Computed values

Crystal; Symmetry; System; Theory; Result
IrGa4Al; #140; silver-on-iridium substitution, 12.5% Ag; r2SCAN meta-GGA; density of states within about 0.4 eV of the Fermi energy 0.312 states/eV per atom
LaIrCoP2; I-4m2; neutral Ir-on-La antisite, 25-atom cell; r2SCAN+SOC; density of states within about 0.4 eV of the Fermi energy 0.539 states/eV per atom
MgAu2Sn; #123; -; SCAN; density of states within about 0.4 eV of the Fermi energy 0.310 states/eV per atom
Ir4Pt5; I4/mmm; neutral Pt vacancy (next to 4 Ir and 8 Pt), 27-atom cell; r2SCAN meta-GGA; density of states within about 0.4 eV of the Fermi energy 1.258 states/eV per atom
Sc3Hf5N8; R-3m; neutral Hf-on-Sc antisite, 32-atom cell; r2SCAN meta-GGA; density of states within about 0.4 eV of the Fermi energy 0.261 states/eV per atom
Ca2Cu3ZnGa4; #115; neutral antisite gallium on the copper sublattice (4-fold site), 30-atom cell; HSE06 hybrid DFT; density of states within about 0.4 eV of the Fermi energy 0.321 states/eV per atom
CoNi4; #87; -; r2SCAN meta-GGA; "density of states within about 0.4 eV of the Fermi energy 1.109 states/eV per atom; near-EF spin polarization -72.28 %; Voigt–Reuss–Hill shear modulus 100.5 GPa; E_VRH 261.5 GPa; elastic stiffness constant C11 337.2 GPa; elastic stiffness constant C12 153.9 GPa"
Nb5V; #12; -; DFT (PBEsol); density of states within about 0.4 eV of the Fermi energy 1.436 states/eV per atom